{"formula": "MgAl2SnO6", "sg": "P-3m1", "xc": "SevenNet-0 (machine-learned potential)", "elastic stiffness c44 [GPa]": 21.92, "ν_VRH": 0.217, "speed of sound (longitudinal, polycrystalline) [km s⁻¹]": 5.336, "transverse elastic wave velocity in the polycrystal [km s⁻¹]": 3.208, "elastic Debye temperature θD [K]": 462.3}
{"formula": "Nb2Al", "sg": "I4/mmm", "xc": "PET-OMat-S (machine-learned potential)", "elastic stiffness c44 [GPa]": 66.44, "ν_VRH": 0.321, "speed of sound (longitudinal, polycrystalline) [km s⁻¹]": 5.846, "transverse elastic wave velocity in the polycrystal [km s⁻¹]": 3.000, "elastic Debye temperature θD [K]": 384.0}
{"formula": "TaSi6CGe6", "sg": "R3m", "xc": "MACE-MPA-0 (machine-learned potential)", "elastic stiffness c44 [GPa]": 28.89, "ν_VRH": 0.334, "speed of sound (longitudinal, polycrystalline) [km s⁻¹]": 5.130, "transverse elastic wave velocity in the polycrystal [km s⁻¹]": 2.561, "elastic Debye temperature θD [K]": 315.1}
{"formula": "CTi2", "sg": "P-3m1", "xc": "SevenNet-0 (machine-learned potential)", "elastic stiffness c44 [GPa]": 31.54, "ν_VRH": 0.292}
{"formula": "Mg2NiCd", "sg": "Fm-3m", "xc": "DFT-HSE06", "elastic stiffness c44 [GPa]": 50.19, "ν_VRH": 0.333}
{"formula": "Sr4Rh2Au2CN", "sg": "I4/mmm", "xc": "MACE-MPA-0 (machine-learned potential)", "elastic stiffness c44 [GPa]": 13.34, "ν_VRH": 0.300, "speed of sound (longitudinal, polycrystalline) [km s⁻¹]": 3.505, "transverse elastic wave velocity in the polycrystal [km s⁻¹]": 1.874, "elastic Debye temperature θD [K]": 218.8}
{"formula": "Sr3Sc2O7", "sg": "I4/mmm", "xc": "MACE-MPA-0 (machine-learned potential)", "elastic stiffness c44 [GPa]": 27.53, "ν_VRH": 0.327, "speed of sound (longitudinal, polycrystalline) [km s⁻¹]": 6.132, "transverse elastic wave velocity in the polycrystal [km s⁻¹]": 3.107, "elastic Debye temperature θD [K]": 422.0}
{"formula": "HfAuAg", "sg": "I4mm", "xc": "DFT (LDA)", "elastic stiffness c44 [GPa]": 77.51}
{"formula": "TlNiGaF6", "sg": "P312", "xc": "CHGNet 0.3.0 (machine-learned potential)", "elastic stiffness c44 [GPa]": 6.62, "ν_VRH": 0.368, "speed of sound (longitudinal, polycrystalline) [km s⁻¹]": 3.070, "transverse elastic wave velocity in the polycrystal [km s⁻¹]": 1.403, "elastic Debye temperature θD [K]": 184.6}
{"formula": "Hf2TaWCr8", "sg": "P-4m2", "xc": "MACE-MPA-0 (machine-learned potential)", "elastic stiffness c44 [GPa]": 76.55, "ν_VRH": 0.343, "speed of sound (longitudinal, polycrystalline) [km s⁻¹]": 5.113, "transverse elastic wave velocity in the polycrystal [km s⁻¹]": 2.500, "elastic Debye temperature θD [K]": 344.2}
{"formula": "IrCu5", "sg": "P4/mmm", "xc": "PET-OMAD-S (machine-learned potential)", "elastic stiffness c44 [GPa]": 104.0, "ν_VRH": 0.332, "speed of sound (longitudinal, polycrystalline) [km s⁻¹]": 4.782, "transverse elastic wave velocity in the polycrystal [km s⁻¹]": 2.398, "elastic Debye temperature θD [K]": 350.9}
{"formula": "TiZnGa2", "sg": "P4/mmm", "xc": "SevenNet-l3i5 (machine-learned potential)", "elastic stiffness c44 [GPa]": 30.27, "ν_VRH": 0.360, "speed of sound (longitudinal, polycrystalline) [km s⁻¹]": 4.577, "transverse elastic wave velocity in the polycrystal [km s⁻¹]": 2.138, "elastic Debye temperature θD [K]": 288.3}
{"formula": "Hf4AgIn3", "sg": "I4/mmm", "xc": "PET-OMat-S (machine-learned potential)", "elastic stiffness c44 [GPa]": 69.98, "ν_VRH": 0.332, "speed of sound (longitudinal, polycrystalline) [km s⁻¹]": 3.616, "transverse elastic wave velocity in the polycrystal [km s⁻¹]": 1.815, "elastic Debye temperature θD [K]": 219.3}
{"formula": "Rb3VSeTe3", "sg": "R3m", "case": "on the lattice of Rb3NbSeTe3", "xc": "DFT-r2SCAN", "elastic stiffness c44 [GPa]": 4.63}
{"formula": "Pt3AuBi8", "sg": "R-3", "xc": "PET-MAD-S 1.6 (machine-learned potential)", "elastic stiffness c44 [GPa]": 29.57, "ν_VRH": 0.348, "speed of sound (longitudinal, polycrystalline) [km s⁻¹]": 3.055, "transverse elastic wave velocity in the polycrystal [km s⁻¹]": 1.476, "elastic Debye temperature θD [K]": 165.9}
{"formula": "WRuNi2Ge2", "sg": "P4mm", "xc": "PET-OMat-S (machine-learned potential)", "elastic stiffness c44 [GPa]": 56.54, "ν_VRH": 0.410}